Computed values

non-crystalline In–Ga–Zn oxide with [In]:[Ga]:[Zn] = 1:2:1, Zn atom (bonded to 4 O at 1.93 to 2.11 Å), defect-free, quenched sample 7
functional: HSE06 on r2SCAN geometries
remark: such values missed their lab check; a learned potential made the glass
⁶⁷Zn NMR quadrupolar coupling parameter C_Q: 22.0 MHz

the reaction WF6* → WF5* + F* on Si-terminated tetragonal WSi2(112) precovered with 3.2 N(CH3)2 per nm², 1.24 nm² cell
functional: harmonic transition-state theory on optB88-vdW//rev-vdW-DF2
remark: the same calculation in rev-vdW-DF2 missed its lab check on clean surfaces' barriers; any barrier to entering the layer is left out; may be too fast, as any rise to the separated fragments isn't counted
log10 γ (reaction probability per gas-phase collision with the surface, no blocking by the layer, 300 °C): 0.0

hydroxylated w-ZnO(0001) with a bridging OH density of 5.6 nm⁻², those unreacted O-H bonds that were held in place (3 per cell) around the step O-H* + MoO2Cl2 → O-MoO2Cl* + HCl, 1.1 nm² cell
functional: finite-field PBEsol
remark: not checked against measurements; the slab has an unscreened polarization field; the product may have lower forms; each bond is taken as a local mode
total IR absorption intensity of these bonds' stretches in the step's product state (E-field along the surface normal): 24 km/mol

fluorinated monoclinic ZrO2(-111), with 18.0 F per nm², ligand transfer F* + AlCl(CH3)2 → Cl* + AlF(CH3)2, which hands Cl to a top Zr atom (originally bonded to 5 F and 3 O; already with 1 Cl in place of as many F), 1.33 nm² cell
functional: r2SCAN+rVV10
remark: the ligand ends on another atom; the starting surface has a lower form; the surface is metastable, as it has a lower form
Cl–Zr interatomic distance in the final state for the intended bonding pair: 4.25 angstrom

H$_{2}$O$_{2}$ adsorbed on the clean β-Si$_{3}$N$_{4}$(0001) surface, coverage 0.67 per nm², intact
functional: r2SCAN+rVV10
remark: not checked against measurements; the surface is metastable, as it has a lower form; at best metastable, as a reacted form is lower in r2SCAN+rVV10
adsorption energy E$_{ads}$ (negative = exothermic): -2.05 eV

alpha-Al$_{2}$O$_{3}$, O$_\text{i}$–La$_\text{Al}$ center, charge -1, spin 1/2, about C1 symmetry, nucleus: La with 10 O at 2.16 to 2.97 Å, part of the defect, 2.44 Å from the atom with the most spin
functional: r2SCAN on HSE06 geometries
remark: this charge is never the stable one; the isotropic part lacks core polarization
¹³⁹La isotropic hyperfine coupling constant: -1.16 MHz
b(¹³⁹La) (A∥ = a$_{iso}$ + 2b): 4.18 MHz

SiHCl$_{2}$ adsorbed on Si-terminated TaSi$_{2}$(10$\bar{1}$2) precovered with 17.7 Ta per nm², 1.53 nm² cell
functional: rev-vdW-DF2
remark: an adsorbed state may be short-lived; the layer has a lower arrangement that the search missed
net charge of the adsorbed species by Bader analysis: -0.92 e
adsorbate-induced work function change: 0.38 eV
top harmonic vibrational frequency of the adsorbed species: 1415 cm-1

orthorhombic Pca2_1 Hf$_{0.5}$Zr$_{0.5}$O$_{2}$ with Ga and Sc on 3.12% and 3.12% of the cation sites and compensating V_O on 1.56% of the O sites, stress-free, one quasi-random Hf15Zr15GaScO63 cell
functional: r2SCAN+rVV10
mean anion polar displacement (fluorite reference): 0.265 angstrom

hydroxylated (001)-oriented monoclinic HfO$_{2}$ surface with 7.6 × 10¹⁴ bridging OH/cm², band of the antisymmetric Hf-O stretch of O bonded to three Hf (mixed with the antisymmetric Hf-O stretch of O bonded to two Hf; the highest in wavenumber of 3 such; one mode per cell) at the reacting site after the step O-H* + (O)2HfCl2* → (O)3HfCl* + HCl (earlier: HfCl4 binds at O-H and loses Cl as HCl, then the grafted group loses Cl as HCl to another O-H; one surface proton had also moved), 1.1 nm² cell
functional: DFT-PBEsol
remark: such values missed their lab check in r2SCAN+rVV10; the product may have lower forms
ω$_{harm}$: 715 cm-1

Si2N2O (space group Cmc21), Al on Si's site next to P on Si's site, charge +1, spin 1/2, about C1 symmetry
functional: r2SCAN on HSE06 geometries
total spin population on the Al atoms: -0.01 electrons
total spin population on the N atoms: 0.94 electrons
total spin population on the O atoms: 0.08 electrons
total spin population on the P atoms: 0.00 electrons
total spin population on the Si atoms: -0.01 electrons

wurtzite AlN (space group P63mc), Re on Al's site, net spin 2 μB at charge +2 and 1 μB at charge +1
functional: HISS
remark: such barriers missed their lab check, and real ones can be far lower
classical h⁺ capture barrier (CCD curve crossing, q$_{initial}$ = +1): 1.42 eV
Marcus hole-capture barrier, q = +1: 1.13 eV

O$_{2}$ on fluorinated MgO(111) with bridging F at a surface density of 13.1 nm⁻², coverage 1.09 per nm², intact
functional: r2SCAN+rVV10
min. nonbonded d(O···Mg), O in adsorbate, Mg in surface: 3.57 angstrom
largest-magnitude change in O-O bond length on adsorption (signed): 0.000 angstrom

Rh (space group No. 225), brittle cleavage along a (111) sheet of Mn solutes occupying Rh lattice sites, 4.0 Mn per nm² or 1 per 4 primitive cells of the plane, neutral cell, cut between atomic planes 2.19 Å apart
functional: r2SCAN+rVV10 on r2SCAN geometries
remark: not checked against measurements; r2SCAN probably overstates the clean faces' magnetism
Griffith work of fracture after relaxation (both fracture surfaces together): 5.17 J m-2

GaAs (space group F-43m), Ga on As's site at the Ga core of the perfect 60° dislocation, Burgers vector 1/2⟨110⟩, line along ⟨110⟩, glide plane (111), core structure: glide set, with a 5/7 ring and a single period, one defect per 16.0 Å of line
functional: dielectric-dependent r2SCAN hybrid on r2SCAN geometries
remark: the same calculation in r2SCAN missed its lab check in Si; includes the potential of a charged line, which depends on the cell
segregation energy from the bulk (charge state -1) to the dislocation core (charge state -2), Fermi level at mid-gap, sign chosen so that positive means attraction: 1.15 eV

aqueous-phase attack of the HF$_{2}$⁻ ion that cleaves the Si–N bond of Si(NH$_{2}$)$_{3}$-NH$_{2}$ (a cluster representing silicon nitride), no further explicit waters, etchant at 1 mol/L, an alternative to the lowest path found, associative path
functional: ωB97M-V/SMD//B3LYP-D4
remark: this method missed its lab check; with so few waters the barrier may be far off; ωB97M-V's Si-N barriers are far below those from measured etch rates
free energy of activation ΔG$_{act}$ (25 °C, max. rise from reactants or any prior minimum): 68.4 kJ/mol

OH⁻-mediated Si–Ge bond scission in the SiGe model cluster SiF$_{3}$-Ge(GeH$_{3}$)$_{3}$ in water, 3 further explicit waters, etchant at 1 mol/L, associative path
functional: ωB97M-V/C-PCM//B3LYP-D4
remark: this method missed its lab check
Gibbs free energy of INT4 relative to the separated reactants (bond broken, new group on the centre) at 25 °C: -60.7 kJ/mol
G(product complex) − G(separated reactants) at 25 °C: -154.3 kJ/mol

ZnTe, Pb$_\text{Zn}$ defect
functional: DD-RSH-CAM
remark: spin-orbit coupling matters here, and is left out; a charge may not be stable
transition level ε(0/-1) measured from the VBM: 2.69 eV
transition level ε(0/-1) measured down from the CBM: 0.12 eV
transition level ε(-1/-2) measured from the VBM: 2.70 eV
transition level ε(-1/-2) measured down from the CBM: 0.11 eV

polar orthorhombic (Pca21) HfO2 with Be on 3.12% of the cation sites and compensating vacancies on 1.56% of the O sites, clamped to the polar phase's (001) plane at 0% biaxial strain, in its own lowest orientation, one quasi-random Hf31BeO63 cell
functional: r2SCAN+rVV10
Bader charge of Be (average): 1.76 e
Bader charge of Hf (average): 2.73 e
Bader charge of O (average): -1.37 e

CO-precovered Mo(110) (10.7 CO per nm²) with adsorbed MoOF$_{4}$, 1.12 nm² cell
functional: r2SCAN+rVV10//rev-vdW-DF2
remark: a rough estimate, and no saddle; the path's top lies elsewhere
energy barrier for the molecule to penetrate the adlayer, relative to the gas phase: -0.16 eV

gas-phase ligand exchange Rh(MeCp)(chd) + AlCl3 → Rh(chd)Cl + Al(MeCp)Cl2, chd: 1,3-cyclohexadiene
functional: transition-state theory with Eckart tunneling on r2SCAN-D4//ωB97X-D3(BJ)
remark: not checked against measurements; in ωB97M-V at 300 °C it's limited by the products' separation, so only an upper bound; one step's saddle wasn't found in DFT; overstated, as the saddle lies below the reactants
log10 k$_{HPL}$ at 100 °C (k in cm³/molecule/s): -26.8
log10 k$_{HPL}$ at 200 °C (k in cm³/molecule/s): -22.9
log10 k$_{HPL}$ at 300 °C (k in cm³/molecule/s): -20.4
log10 k$_{HPL}$ at 400 °C (k in cm³/molecule/s): -18.6

Sb in place of one Si atom 5.4 Å below the Sc-terminated ScSi(010) surface, axes c < a < b
functional: rev-vdW-DF2
remark: this method missed its lab check on pure metals; run without spin, though it may be magnetic
Sb-on-Si defect formation energy E$_{f}$ (chemical potentials: gas-phase SbH$_{3}$ − 3/2 H$_{2}$ for Sb, elemental solid for Si): -0.72 eV

Co(CH$_{2}$CHCH$_{2}$)(CO)$_{3}$ adsorbed on Si-terminated CoSi$_{2}$(111) precovered with 6.1 I per nm², 1.49 nm² cell
functional: rev-vdW-DF2
remark: the search may have missed a lower arrangement of the layer
net charge of the adsorbed species by Bader analysis: -0.03 e
adsorbate-induced work function change: 0.11 eV
top harmonic vibrational frequency of the adsorbed species: 3128 cm-1

P loss from adsorbed Mo(NH$_{3}$)P(PF$_{3}$) to give Mo(NH$_{3}$)(PF$_{3}$)* and P* on β-Mo$_{2}$N(001) with Mo/N termination
functional: rev-vdW-DF2
remark: this method missed its lab check
activation energy (E$_{a}$) relative to the adsorbed reactant state: 0.79 eV

Al(CH$_{3}$)$_{2}$ on Al/Rh-terminated RhAl(110) at an initial Al adatom coverage of 15.8 × 10¹⁴ cm⁻², 1.01 nm² cell
functional: rev-vdW-DF2
remark: this method missed its lab check on clean surfaces
formation energy, ΔE$_{form}$, using solid Al, CH$_{4}$ gas and H$_{2}$ gas as references: 0.65 eV
change in adsorption energy relative to the clean surface (positive = weaker binding): 0.78 eV

Os$_{2}$Al$_{3}$ (space group No. 139), unsupported (110) film with a thickness of 1.32 nm, made, 6 atomic layers
functional: DFT-r2SCAN
geometry-optimised interlayer separation (layers 1 and 2 from the top): 2.205 angstrom
geometry-optimised interlayer separation (layers 2 and 3 from the top): 2.187 angstrom
geometry-optimised interlayer separation (layers 3 and 4 from the top): 2.201 angstrom

amorphous Al2O3 on β-Ga2O3(-201), O atom (bonded to 3 Al at 1.80 to 1.88 Å; 2.5 Å from the defect's centre; 1.9 Å into the amorphous Al2O3 from the interface) at an O vacancy (charge 0; 1.0 Å into the amorphous Al2O3 from the interface) in a stack
functional: PBEsol ΔSCF on HSE06 geometries
remark: atoms' shifts narrowly missed their lab check; one small model of the interface; the glass has partly ordered; includes this model's interface dipole
ΔBE of the O 1s level relative to the mean β-Ga$_{2}$O$_{3}$ line without the defect: 0.11 eV
initial-state part of the O 1s shift (relative to the mean line inside the β-Ga2O3 without the defect): -0.52 eV
final-state (screening) part of the O 1s shift (relative to the mean line inside the β-Ga2O3 without the defect): 0.63 eV

bare RuO2(110), ordered monolayer of the amine C12H27N (R-NH2 → RNH2*, R = dodecyl), 2.55 molecules per nm², 1 per cell
functional: r2SCAN+rVV10 on rev-vdW-DF2 geometries
remark: not checked against measurements; r2SCAN+rVV10's magnetism here may be an artefact; without spin, though the layer may be magnetic
energy change per molecule on reaction of the gas with the uncoated surface (negative if energy is released): -3.16 eV

the reaction TaF5* → TaF4* + F* on Al-terminated Al3Ta(110) precovered with 17.2 H per nm², 1.4 nm² cell
functional: harmonic transition-state theory on optB88-vdW//rev-vdW-DF2
remark: the same calculation in rev-vdW-DF2 missed its lab check on clean surfaces' barriers; the surface itself rearranges; the search may have missed a lower arrangement of the layer; may include a further rebuilding of the surface; any barrier to entering the layer is left out; may be too fast, as any rise to the separated fragments isn't counted
log10 γ (reaction probability per gas-phase collision with the surface, no blocking by the layer, 300 °C): 0.0

non-crystalline In–Ga–Zn oxide with [In]:[Ga]:[Zn] = 2:1:2, O atom (neighbours Ga at 1.89 Å (which has 5 O), Zn at 1.90 Å (4 O), Zn at 1.91 Å (5 O); 3.95 Å from the defect) at an O vacancy (charge 0; the missing O was bonded to 1 In and 3 Zn; nearest metals Zn at 1.5 Å, In at 1.9 Å, Zn at 2.3 Å, Zn at 2.5 Å and Zn at 3.7 Å)
functional: LAK ΔSCF on r2SCAN geometries
remark: not checked against measurements; a learned potential made the glass
O 1s core-level binding energy shift relative to the O average in the defect-free film: -0.44 eV

IrO$_{2}$ (space group No. 136), Ca in solid solution, rich limits set by the pure elements or spontaneous vacancies, ignoring other compounds
functional: DFT-r2SCAN
remark: this method missed its lab check; this route is in doubt
equilibrium activation energy Q for diffusion via Ir vacancies in the Ir-rich limit, measured from its lowest-energy site: 8.52 eV
O-rich equilibrium activation enthalpy of diffusion via V_Ir, with its most stable site as the zero of energy: 5.66 eV

reaction Cu(P(CH3)3)(acac)* → Cu(CH3C(O)CHC(CH2)O)(P(CH3)3)* + H* on Al-terminated θ-CuAl2(001) precovered with 21.9 Cu per nm², 1.83 nm² cell, acac: acetylacetonate
functional: optB88-vdW//rev-vdW-DF2
remark: the same calculation in rev-vdW-DF2 missed its lab check on clean surfaces' barriers; the surface itself rearranges; counts from the reactant's rearranged layer; the top may be too high, as its layer is in a higher form than the reactant's; the layer is metastable
transition-state level on the energy profile, with the gas-phase reactant as zero: -1.86 eV

carbon substituting for oxygen near the interface of amorphous SiO$_{2}$ on amorphous InGaZnO$_{4}$, 1.2 Å into the amorphous SiO2 from interface 1
functional: DFT-HSE06
remark: one site in one model; one charge is only metastable; this method missed its lab check
(0/-1) charge transition level above the VBM of amorphous InGaZnO$_{4}$: 3.02 eV
(-1/-2) charge transition level above the VBM of amorphous InGaZnO$_{4}$: 3.94 eV